- Hg4Zn2Se3Te3 (Pm), Ga substituting for Hg (site 4 of 4), 1 in 8: SCAN+rVV10 theoretical energy separation between the highest filled and lowest empty states 0.000 eV